compound & symmetry & method & ΔH$_{f}$ [eV atom⁻¹] \\
\hline
Cd$_{5}$HgTe$_{6}$ & P3m1 & GGA-PBE & -0.40 \\
ordered Sc$_{0.5}$Al$_{0.5}$N & C2/m & PET-OMat-S+D3(BJ) (machine-learned potential) & -1.69 \\